Calculated properties

The (10-11) surface plane of Al3 Ni2 Ru1 Sm3 (P-62m, no. 189) (nonmagnetic calculation) was studied in r2SCAN meta-GGA, where its surface energy equals 1.41 J/m².

Within GGA-PBE, the (110) surface plane of Pa3 U1 (Pm-3m, no. 221) is found to have a surface energy of 1.54 J/m².

The (001) surface of ZrPS (P4/nmm) was studied in r2SCAN+rVV10, where its surface energy equals 0.48 J/m².

Within r2SCAN meta-GGA, the (001) surface plane of Pd6 Sr2 Tl1 (C2/m, no. 12) is found to have a surface energy of 0.90 J/m².